amorphous InGaZnO_x (In/Ga/Zn molar ratio 1/4/1), Ga atom (bonded to 4 O at 1.79 to 1.89 Å), defect-free, quenched sample 1 / r2SCAN with semicore states (remark: such values missed their lab check; a learned potential made the glass) / ⁷¹Ga quadrupolar coupling constant C_Q: 17.7 MHz
surface reaction CH3CHCH2_ads → CH2CHCH2_ads + H_ads on Ir(211) with 3.7 × 10¹⁴ cm⁻² of preadsorbed O, 1.09 nm² cell / harmonic transition-state theory on optB88-vdW//rev-vdW-DF2 (remark: the same calculation in rev-vdW-DF2 missed its lab check on clean surfaces' barriers; the barrier may be too high, as the path starts above the reactants' lowest state) / 200 °C forward rate constant, log10(k/s⁻¹): 6.9 / 300 °C forward rate constant, log10(k/s⁻¹): 7.8 / 400 °C forward rate constant, log10(k/s⁻¹): 8.5 / log₁₀(k_−1/s⁻¹), reverse step, per site with θ = 1 for each reacting adsorbate, T = 300 °C: 5.7
fluorinated silica glass (SiOF) at 7 at.% F (simulated as Si36F8O68), one H2O molecule, at one cell's lowest site, centred 2.63 Å from the nearest atom of the undisturbed glass, closest contact H to O 2.01 Å, at rest / r2SCAN+rVV10 (remark: the glass is a bond-switching model) / QTAIM charge of the molecule: -0.01 e / internuclear distance of the longest bond in the molecule: 0.968 Å / displacement of the most displaced atom of the amorphous host: 0.17 Å / strain energy E_strain of the host glass: 0.10 eV
amorphous In-Ga-Zn oxide (In:Ga:Zn = 1:2:1), Zn atom (bonded to 4 O; 3.29 Å from the defect) at an O vacancy holding one H (charge -1; as H on metal; the missing O was bonded to 1 In, 2 Ga and 1 Zn; nearest metals Zn at 1.8 Å, In at 2.2 Å, Ga at 2.4 Å, Ga at 3.1 Å and Zn at 3.4 Å) / r²SCAN (remark: not checked against measurements; a learned potential made the glass; it may ionize in a larger cell; metals trap two of the electrons, and in HSE06 such forms are almost never as stable as charge +1; without the cell's charged background, about 0.2 eV higher per unit of positive charge; with the core hole its sign may differ) / initial-state contribution to the Zn 1s binding energy shift from the average over Zn atoms in the defect-free film: 0.03 eV / initial-state contribution to the Zn 1s binding energy shift, referenced to the same atom with no defect present: 0.46 eV
substitutional Ta on the W site in amorphous WN, mean over sites / PBEsol on r2SCAN geometries (remark: not checked against measurements; a learned potential made the glass; sites were chosen for an easy hop of the host's atom) / migration energy for exchange with a neighbouring W vacancy: 0.99 eV
amorphous InGaZnO4 of low density (4.75 g/cm³), O atom (bonded to 2 In and 1 Zn at 1.95 to 2.09 Å), defect-free, quenched sample 4 / r2SCAN with semicore states (remark: such values missed their lab check; a learned potential made the glass) / NQCC C_Q for ¹⁷O: 5.46 MHz
Si0.5Ge0.5(100)(2×1) with one H per dimer atom, etch step (*Ge)2(*SiH)GeH + H2O(g) → (*Ge)2GeH(OH) + *SiH2 (H2O breaking the Ge-Si dimer bond), 1.22 nm² cell / r2SCAN+rVV10 (remark: one random arrangement of the alloy) / zero-point energy contribution to the activation energy from the adsorbed state: -0.01 eV / ZPE correction to the transition-state energy (vs. separated reactants): 0.04 eV / zero-point energy contribution to the adsorption energy prior to reaction: 0.05 eV / zero-point contribution to the reaction energy, referenced to the separated reactants and taken to the product: -0.01 eV
Al/Zr-terminated D023 Al3Zr(001) with a flat, clean surface, cut with its top layer 2.16 Å above the next (Al) layer, primitive surface cell / r2SCAN + Boltzmann transport (remark: this method missed its lab check on pure metals) / non-specularity 1 − p of electron scattering (0 if specular): 0.060 / (ρ_film − ρ0)·t/2 for a thick film with two identical surfaces: 1.48 μΩ cm nm / diffuse scattering fraction 1 - p before relaxation (0 for specular scattering): 0.059 / dρ/d(1/t) per surface in the thick-film limit for specularity parameter p = 0: 24.66 μΩ cm nm
hydrogenated amorphous carbon with 36 atomic percent hydrogen (simulated as C96H54), one NH3 molecule / r2SCAN+rVV10 (remark: not checked against measurements; the glass is a bond-switching model; for the intact gas, which may also react with the glass) / E_sol (most stable site, vs. free gas, < 0 if bound, median of 5 cells): -0.48 eV / median of the minimum-energy-site solution energies of 5 cells (ZPVE included, free gas as reference, negative means bound): -0.44 eV
gas-phase dissociative electron attachment e⁻ + SiH2(NEt2) → SiH(NEt2) + H⁻ / r2SCAN-D4//ωB97X-D3(BJ) (remark: not checked against measurements) / thermochemical threshold at 0 K: 1.67 eV
the gas-phase ion-pair formation e⁻ + Mo(CO)5(PMe3) → Mo(CO)4(PMe3)⁻ + CO⁺ + e⁻ / r2SCAN-D4//ωB97X-D3(BJ) (remark: not checked against measurements) / thermochemical threshold at 0 K: 14.10 eV
aqueous-phase scission of the Si-O linkage by F⁻ in the Si(CH3)(OH)2-OH cluster representing a low-κ organosilicate dielectric, 3 further explicit waters, etchant at 1 mol/L, associative path / PBE0-D3(BJ)/SMD//B3LYP-D4 (remark: this method missed its lab check) / G(reactant complex) − G(separated reactants) at 25 °C: 2.8 kJ mol⁻¹ / free energy of the Si–F bond-forming transition state TS1 relative to the isolated reactants at 25 °C: 61.8 kJ mol⁻¹ / G(adduct intermediate) − G(separated reactants) at 25 °C: 48.1 kJ mol⁻¹ / ΔG‡ of the second TS (Si–O scission with H transfer, 25 °C) measured from the separated reactants: 84.5 kJ mol⁻¹ / free energy of the product complex with respect to the isolated reactants at 25 °C: 26.6 kJ mol⁻¹
reaction of adsorbed Cu(CH3) with adsorbed H to give adsorbed Cu and adsorbed CH4 on the (111) surface of copper / r2SCAN+rVV10//rev-vdW-DF2 (remark: the same calculation in rev-vdW-DF2 missed its lab check; the saddle is only one stage's, and another may be higher; DFT didn't follow the whole path) / E_act vs. separately adsorbed reactants: 0.79 eV
perovskite-type CaTiO3 incorporating 1 Ga on the Ti sublattice and 1 H in the interstices per 8 formula units, lowest arrangement found, stress-free, space group P1, pseudocubic axes a ≤ b ≤ c / DFT-LDA (remark: not checked against measurements; the cell is polar, so this may be a frozen ferroelectric's response; includes local shifts around the defects) / ionic polarisation (point-charge model, formal valences): 4.2 μC cm⁻²
Mo_4/α-Al2O3(0001) (fluorinated surface, 15.3 bridging F nm⁻²), lowest form found, unreacted with the surface / GGA-PBEsol (remark: the same calculation in r2SCAN+rVV10 missed its lab check; a cluster changed between flat and heaped in this method; the flat form isn't level) / energy gain per atom on clustering of isolated adatoms (positive if clustering is favorable): 3.08 eV / reaction energy for cluster(N) → cluster(N−1) + isolated adatom, all adsorbed: 4.76 eV / E_f/atom, referenced to the bulk metal: 4.03 eV / average binding energy per atom of the supported cluster, free-atom reference (positive = bound): 3.09 eV / energy cost of dividing into two surface-bound clusters with 2 and 2 atoms: 3.03 eV
bare Si(100) p(2×2) surface with tilted dimers, surface Si atom (bonded to 3 Si, and to I of the adsorbate; 0.5 Å below the adsorbate-free surface's top heavy atom) beside intact adsorbed SiH2I2, coverage 0.85 per nm² / r2SCAN ΔSCF on r2SCAN+rVV10 geometries (remark: its lab check passed, but had no case like this; at best metastable, as a reacted form is lower) / Si 2p3/2 BE (vs. E_vac of the adsorbate-free surface, one-point calibration to experiment): 104.84 eV / binding energy offset of the silicon 2p3/2 photoemission peak from the substrate's own peak: 0.60 eV / initial-state Si 2p3/2 chemical shift referenced to the substrate signal: 0.70 eV / Si 2p3/2 XPS shift due to final-state effects, measured from the substrate's own peak: -0.10 eV